r2SCAN run on Ti2CoIr2CuGa2 (P-4m2) finished: mean Bader charge (Ti) = 1.49 e, mean Bader charge (Co) = -0.15 e, mean Bader charge (Ir) = -1.70 e, mean Bader charge (Cu) = -0.17 e, mean Bader charge (Ga) = 0.37 e
HSE06 run on CH14CoN11O7 (No. 109) finished: calculated band gap = 3.60 eV
r²SCAN+U run on CuMnNiO4 (No. 74) finished: mean Bader basin volume (Cu) = 11.1 Å³, mean Bader basin volume (Ni) = 8.5 Å³, mean Bader basin volume (Mn) = 6.6 Å³, mean Bader basin volume (O) = 11.2 Å³
r²SCAN+rVV10 run on Al2Br8Cd (No. 12) finished: mean Bader charge (Cd) = 1.10 e, mean Bader charge (Al) = 2.36 e, mean Bader charge (Br) = -0.73 e
r²SCAN+U run on Tl2Ba2CuO6 (Cmce) finished: mean Bader basin volume (Tl) = 19.3 Å³, mean Bader basin volume (Ba) = 22.6 Å³, mean Bader basin volume (Cu) = 9.9 Å³, mean Bader basin volume (O) = 14.0 Å³
r2SCAN run on Sr3Mg2In3 (Immm) finished: energy of formation = -0.36 eV/atom
r2SCAN run on Au6InPd5 (No. 65) finished: electrons per atom (filled shells, Pd 4d) = 9.4, band centre from the Fermi level (filled shells, Pd 4d) = -2.22 eV, electrons per atom (filled shells, Au 5d) = 9.7, band centre from the Fermi level (filled shells, Au 5d) = -4.26 eV, electrons per atom (filled shells, In 5s) = 1.2, band centre from the Fermi level (filled shells, In 5s) = -6.57 eV
r2SCAN run on Ba3Ga4Ni4 (No. 217) finished: colour CIELAB (L*) = 79, colour CIELAB (a*) = -2, colour CIELAB (b*) = 6, colour CIELAB (C*) = 6
r2SCAN run on CaRuSn2 (No. 63) finished: quadrupole coupling size (Ru) = 21.6 MHz, highest NQR line (Ru) = 6.37 MHz, field gradient Vzz (Sn) = 16.6 ×10²¹ V/m², field gradient's asymmetry (Sn) = 0.17
r2SCAN run on Mg3NiPt2 (No. 65) finished: reflectance (450 nm) = 61 %, reflectance (550 nm) = 62 %, reflectance (633 nm) = 63 %, reflectance (650 nm) = 64 %
r2SCAN run on C4PdSc6 (No. 63) finished: mean interband ε2 from 800 to 2500 nm = 16
r²SCAN+U run on Ba2BiCoO6 (No. 139) finished: electron density of states mass = 0.56 m_e, effective density of conduction states at 300 K = 1.1e+19 per cm³, distance to the next conduction band of its spin = 0.75 eV, hole mass = 0.74 m_e, hole density of states mass = 0.90 m_e, effective density of valence states at 300 K = 2.1e+19 per cm³
r2SCAN run on La10Si17 (No. 44) finished: elastic constant (C44) = 54.5 GPa, elastic constant (C55) = 63.4 GPa, elastic constant (C66) = 63.7 GPa
r²SCAN+rVV10 shifted to the HSE06 gap run on Ba13P22Si6Sn8 (No. 121) finished: refractive index at long wavelengths = 3.13, electronic permittivity = 9.78, refractive index at 589 nm = 3.83, birefringence at long wavelengths = 0.086, birefringence at 589 nm = 0.158, onset of direct absorption at 1 per μm = 1.68 eV
r2SCAN run on MgSc2S3 (Pnma) finished: mean Bader charge (Mg) = 1.71 e, mean Bader charge (Sc) = 1.63 e, mean Bader charge (S) = -1.66 e
r²SCAN+U run on Bi2CuIrO6 (P-1) finished: nearest neighbours (Cu–O) = 1.97 Å, nearest neighbours (Ir–O) = 1.97 Å, nearest neighbours (Bi–O) = 2.30 Å